Task: estimate the r2SCAN+rVV10 result for the (110) face of Rb2KI2 (No. 129).
Answer: workfunction 1.92 eV

Q: What does r2SCAN give for the (01-12) face of Y2Co3Ru (No. 166)?
A: The workfunction is 3.23 eV.

Task: estimate the r2SCAN result for the (111) surface of Ti2NiB3 (Pmmm) (no spin).
Answer: workfunction 4.39 eV

Task: estimate the r2SCAN result for the (21-1) face of Pd5Se (No. 12).
Answer: workfunction 5.02 eV

Q: What does r2SCAN give for the (01-18) face of Ta4Mo2C5 (No. 166)?
A: The workfunction is 3.56 eV.

Task: estimate the r2SCAN+rVV10 result for the (11-23) face of KTiTe2 (No. 166).
Answer: workfunction 3.32 eV

Task: estimate the r2SCAN result for the (100) surface of PdZnP2 (Pca21).
Answer: workfunction 4.65 eV

Task: estimate the r2SCAN result for the (100) face of Co2Rh (No. 62).
Answer: workfunction 4.67 eV

Q: What does r2SCAN give for the (100) face of Au2ZnGa3 (No. 129)?
A: The workfunction is 4.47 eV.

Q: What does r2SCAN give for the (001) face of Fe5B2Sb (No. 140)?
A: The workfunction is 4.67 eV.

Q: What does r2SCAN give for the (001) face of V3PdAu2 (No. 12)?
A: The workfunction is 4.64 eV.

Q: What does r2SCAN+rVV10 give for the (100) face of Th4AuAs3 (No. 139)?
A: The workfunction is 3.38 eV.

Q: What does r2SCAN give for the (210) face of MnFeCo2 (No. 225)?
A: The workfunction is 4.12 eV.

Q: What does r2SCAN give for the (101) face of FeNi2Ge2As (No. 62)?
A: The workfunction is 4.79 eV.

Q: What does r2SCAN give for the (111) face of dirhodium phosphide (No. 225)?
A: The workfunction is 4.69 eV.

Task: estimate the r2SCAN result for the (10-16) face of Ti5FeSb6 (No. 164).
Answer: workfunction 4.27 eV